Simulation summary

Al on the Hf sublattice paired with a missing O atom at the 180° ferroelectric domain wall on (100) in polar orthorhombic (Pca2₁) Hf0.5Zr0.5O2, with the tetragonal pattern kept and the polar layers in register, cations ordered in planes that alternate along c, charge +1, defect at (0, 0, 0) and (0.25, -0.25, -0.25) of the non-polar parent's cell, 3-fold O site, one defect per 51 Å² of wall by LDA on r2SCAN+rVV10 geometries (remark: not checked against measurements; uncorrected for its images' field, which can attract the wall) -> size of its energy difference between the two domains 0.331 eV
O vacancy at the 180° domain wall on (010) in polar orthorhombic (Pca2₁) HfO2, with the tetragonal pattern kept and the polar layers in register, at -1% biaxial strain across the polar axis, charge +2, defect at (0.25, 0.25, 0.25) of the non-polar parent's cell, 4-fold O site, one defect per 53 Å² of wall by PBEsol on r2SCAN+rVV10 geometries (remark: not checked against measurements; uncorrected for its images' field, which can attract the wall) -> size of its energy difference between the two domains 0.001 eV
180° domain wall on (100) in ferroelectric orthorhombic Pca2_1 HfO2 with La substituted for Hf at the wall, with the tetragonal pattern kept and the polar layers in register, charge -1, defect at (0.5, 0, 0.5) of the non-polar parent's cell, one defect per 51 Å² of wall by LDA on r2SCAN+rVV10 geometries (remark: not checked against measurements; uncorrected for its images' field, which can attract the wall) -> size of its energy difference between the two domains 0.002 eV
Y on the Hf sublattice paired with a missing O atom at the 180° ferroelectric domain wall on (010) in polar orthorhombic (Pca2₁) Hf0.5Zr0.5O2, with the tetragonal pattern kept and the polar layers in register, cations ordered in planes that alternate along c, charge +1, defect at (0, 0, 0) and (-0.25, -0.25, -0.25) of the non-polar parent's cell, 3-fold O site, one defect per 53 Å² of wall by PBEsol on r2SCAN+rVV10 geometries (remark: not checked against measurements; uncorrected for its images' field, which can attract the wall; the defect changes its form as the wall passes) -> size of its energy difference between the two domains 0.078 eV
Al substituting for Hf at a (011)-oriented head-to-tail 90° domain wall in ferroelectric orthorhombic HfO2 (Pca21), a twin that exchanges b and c, by the operation (a,c,b), charge -1, defect at (0, 0, 0) of the non-polar parent's cell, one defect per 74 Å² of wall by LDA on r2SCAN+rVV10 geometries (remark: not checked against measurements; the periodic cell distorts the wall's potential step; uncorrected for its images' field, which can attract the wall) -> size of its energy difference between the two domains 0.000 eV
a vacancy of O at the 180° domain wall on (010) in polar orthorhombic (Pca21) Hf0.5Zr0.5O2, with the tetragonal pattern kept and the polar layers in register, cations ordered in planes that alternate along c, charge +1, defect at (0.25, 0.75, 0.25) of the non-polar parent's cell, 3-fold O site, one defect per 53 Å² of wall by r2SCAN on r2SCAN+rVV10 geometries (remark: not checked against measurements; uncorrected for its images' field, which can attract the wall) -> size of its energy difference between the two domains 0.039 eV
180° domain wall on (100) in ferroelectric orthorhombic Pca2_1 Hf0.5Zr0.5O2 with La substituted for Hf at the wall, with the tetragonal pattern kept and the polar layers in register, cations ordered in planes that alternate along c, charge -1, defect at (0, 0, 0) of the non-polar parent's cell, one defect per 51 Å² of wall by HSE06 on r2SCAN+rVV10 geometries (remark: not checked against measurements; uncorrected for its images' field, which can attract the wall) -> size of its energy difference between the two domains 0.022 eV
Y on the Hf sublattice paired with a missing O atom at the 180° ferroelectric domain wall on (100) in polar orthorhombic (Pca2₁) HfO2, with the tetragonal pattern kept and the polar layers in register, charge +1, defect at (0, 0, 0) and (0.25, -0.25, 0.25) of the non-polar parent's cell, 3-fold O site, one defect per 51 Å² of wall by r2SCAN+rVV10 (remark: not checked against measurements; the defect changes its form as the wall passes; uncorrected for its images' field, which can attract the wall) -> size of its energy difference between the two domains 0.146 eV
N substituting for O at a (011)-oriented head-to-tail 90° domain wall in ferroelectric orthorhombic HfO2 (Pca21), a twin that exchanges b and c, by the operation (a,c,b), charge -1, defect at (0.25, 0.75, 0.25) of the non-polar parent's cell, O site 3-fold in one domain and 4-fold in the other, one defect per 74 Å² of wall by HSE06 on r2SCAN+rVV10 geometries (remark: not checked against measurements; the periodic cell distorts the wall's potential step; uncorrected for its images' field, which can attract the wall) -> size of its energy difference between the two domains 0.384 eV
Y on the Zr sublattice paired with a missing O atom at the 180° ferroelectric domain wall on (010) in polar orthorhombic (Pca2₁) ZrO2, with the tetragonal pattern kept and the polar layers in register, charge +1, defect at (0, 0, 0) and (-0.25, -0.25, 0.25) of the non-polar parent's cell, 3-fold O site, one defect per 54 Å² of wall by LDA on r2SCAN+rVV10 geometries (remark: not checked against measurements; uncorrected for its images' field, which can attract the wall) -> size of its energy difference between the two domains 0.014 eV